According to PBE+D3(BJ), a boron substitutional on silicon (B_Si) (site 2 of 2) in GeSi3O8 in C2, #5 (on 1 of 6 sublattice sites) has a net spin magnetization integrated over the cell of 1 μB and a largest local spin magnetic moment μ_spin of 0.246 μB.

At the PBEsol level, LuSi2NbO8 in I-4m2, #119 (remark: doubtful: it includes the strain energy of another functional's geometry) shows a formation energy of -2.93 eV/atom.

At the MACE-MPA-0 (machine-learned potential) level, CsYCdN2 in P222, #16 shows a largest normal-mode wavenumber at the simulation cell's Brillouin-zone center of 525.7 cm^-1.

According to CHGNet 0.3.0 (machine-learned potential), zinc-blende GeC in F-43m has a bulk modulus B_0 of 203 GPa.

According to PBEsol, the (010) surface of LiTaO3 in Cmcm (7.5 Å film) has a surface formation energy of 3.13 J/m2.

According to PBE0@PBE, the beta-silicon nitride(0001) surface in P63/m, #176 (4.4-Å-thick slab) has a computed min. direct gap of 3.591 eV. As measured, bulk Si3N4 (γ, spinel, Fd-3m) has a band gap of 5.05 eV (direct).

According to revPBE, a nitrogen substitutional on carbon (N_C) (site 2 of 3) in tin carbide in P63mc, #186 (on 1 of 24 sublattice sites) (remark: doubtful: it includes the strain energy of another functional's geometry) has a substitution energy of -0.20 eV.

At the r²SCAN level, Ta9FeCoS6 in P-6, #174 (remark: doubtful) shows a volume of 17.8 Å^3/atom.

At the rev-vdW-DF2 level, a 2D sheet of Sc2Ge2S5 shows an ionization potential (IP) of 6.45 eV.

According to PBE+D2, a (1 1 0)-oriented surface of sinoite (disilicon dinitride oxide) (18.9-Å-thick slab) has an ionization potential (IP) of 6.70 eV.

According to LDA, the HfTi2(1 1 0) surface in C2/m, #12 (8.8-Å-thick slab) has a WF of 3.77 eV.

According to LDA, cubic tungsten carbide has a DOS within ~0.4 eV of E_F of 0.511 states/eV per atom and a largest normal-mode wavenumber at the simulation cell's Brillouin-zone center of 549.8 cm^-1.